Task: estimate the harmonic transition-state theory on r2SCAN+rVV10//rev-vdW-DF2 result for the reaction CH3Cl* → CH3* + Cl* on Si-terminated Mo3Si(110) (remark: the same calculation in rev-vdW-DF2 missed its lab check on barriers).
Answer: log10(kf/s⁻¹) at 200 °C 1.4, log10(kf/s⁻¹) at 300 °C 3.3, log10(kf/s⁻¹) at 400 °C 4.7, log10(k_rev/s⁻¹) at 300 °C, per site at unit coverages -8.3 and log10 of the reaction probability per incident gas molecule at 300 °C -7.3

Q: What does r2SCAN-D4//ωB97X-D3(BJ) give for the electron-induced heterolytic cleavage BrNO → NBr⁺ + O⁻ in the gas phase (remark: not checked against measurements)?
A: The reaction threshold energy from thermochemistry at 0 K is 14.69 eV.

Q: What does PBEsol ΔSCF on r2SCAN+rVV10 geometries give for a surface O atom (bonded to H and Ti; accepting an H bond from O, donating an H bond to O; 0.1 Å below the surface's top heavy atom; O-Ti 1.84 Å; one of 3 alike) of OH-terminated anatase TiO₂(001) (4.7 terminal OH nm⁻²) (remark: the real surface's full reconstruction is left out)?
A: The O 1s core-electron binding energy (CEBE) relative to vacuum after calibration to a single measured line is 536.95 eV and the ΔBE(O 1s) vs. the substrate peak is 1.27 eV.

Task: estimate the HSE06 result for a Bi_Hf center in monoclinic HfO₂ (space group P2₁/c) (total magnetic moment 1 μB for q = 0 and 0 μB for q = -1) (remark: one charge is never the lowest (negative U); the host also self-traps holes; such barriers missed their lab check, and real ones can be far lower).
Answer: classical h⁺ capture barrier (CCD curve crossing, q_initial = -1) 0.40 eV and hole capture barrier from Marcus theory (initial charge state -1) 0.29 eV

Q: What does harmonic transition-state theory on optB88-vdW//rev-vdW-DF2 give for the acac-release step BHOC(CH₃)(CHC(CH₃)(O))* ⟶ acac* + BH* at the Mo(111) surface (acac: acetylacetonate) (remark: the same calculation in rev-vdW-DF2 missed its lab check on barriers; the barrier may be too low, as DFT didn't follow the whole path)?
A: The log10(kf/s⁻¹) at 200 °C is 5.7, the log10(kf/s⁻¹) at 300 °C is 6.9, the log10(kf/s⁻¹) at 400 °C is 7.8 and the log10(k_rev/s⁻¹) at 300 °C, per site at unit coverages is 3.5.

Task: estimate the PBEsol ΔSCF on r2SCAN+rVV10 geometries result for a surface Ru atom (bonded to H, O and 9 Ru, and to C of the adsorbate; 1.0 Å below the adsorbate-free surface's top heavy atom) beside the adsorbed product of the step RuCp2 → C10H9Ru* + H* (RuCp2 dissociates at a C-H bond of a ring) on Ru(0001), with a quarter layer of O in hcp hollows (2×2) (coverage 0.99 per nm²) (remark: its lab check passed, but had no case like this; the product may have lower forms).
Answer: Ru 3d5/2 core-electron binding energy (CEBE) from EF on a scale anchored to one measured line 280.21 eV and ΔBE(Ru 3d5/2) vs. the substrate peak 0.21 eV

Q: What does DD-r2SCAN give for a Se_Si center in zinc blende SiGe (ordered phase of the alloy, minimum-energy defect configuration at each q) (remark: not checked against measurements)?
A: The (+/0) defect level above the top of the valence band is 0.69 eV, the d(ET − EV)/dp, +1/0 level is -2 meV/GPa and the pressure coefficient of EC − ε(+1/0) is -15 meV/GPa.

Q: What does r2SCAN+rVV10 give for a freestanding (001)-oriented ZrO₂ thin film 8 cation layers thick, cut from the ferroelectric orthorhombic Pca2_1 phase (polar along c, unpassivated, lateral cell optimized, areas and face polarities as cut) (remark: not checked against measurements; the film left that phase as it relaxed, and what it became depends on the search)?
A: The effective coordination number (ECoN) of cation layer 7 from the positive polar face is 6.1 and the effective coordination number (ECoN) of cation layer 8 from the positive polar face is 4.9.

Q: What does HISS give for nitrogen substituting for oxygen in amorphous InGaZnO₄ with a low density of 4.75 g/cm³ (original O-site coordination: 1 Zn + 2 In at 2.06, 2.07 and 2.09 Å, respectively) (remark: a learned potential made the glass; not checked against measurements, and a related check on crystals missed; a single hole may be bound too weakly; one site in one model)?
A: The U_eff is 0.77 eV.

Q: What does r2SCAN+rVV10 give for ClF₃/α-quartz SiO₂(0001), geminal silanol density 9.7 nm⁻² (molecular adsorption, coverage 0.70 nm⁻²) (remark: this method missed its lab check)?
A: The Ead (negative values indicate attraction to the surface) is -0.50 eV.

Q: What does ωB97M-V//ωB97X-D3(BJ) give for the gas-phase abstraction Pt(MeCp)(CH3)3 + Cl → Pt(MeCp)(CH2)(CH3)2 + HCl (remark: this method missed its lab check on transition metals' reaction enthalpies)?
A: The enthalpy change from reactants to products at 298 K is -13.9 kJ mol⁻¹, the reaction Gibbs energy ΔrG at 100 °C and 1 bar is -24.1 kJ mol⁻¹, the reaction Gibbs energy ΔrG at 200 °C and 1 bar is -27.3 kJ mol⁻¹, the reaction Gibbs energy ΔrG at 300 °C and 1 bar is -30.6 kJ mol⁻¹ and the reaction Gibbs energy ΔrG at 400 °C and 1 bar is -34.0 kJ mol⁻¹.

Task: estimate the harmonic transition-state theory on rev-vdW-DF2 result for the reaction C2H2* → CHC* + H* on Al-terminated Al3Ta(110) (remark: this method missed its lab check on barriers).
Answer: log10(kf/s⁻¹) at 200 °C 1.8, log10(kf/s⁻¹) at 300 °C 3.8, log10(kf/s⁻¹) at 400 °C 5.3, log10(k_rev/s⁻¹) at 300 °C, per site at unit coverages 7.8 and log10 of the reaction probability per incident gas molecule at 300 °C 0.0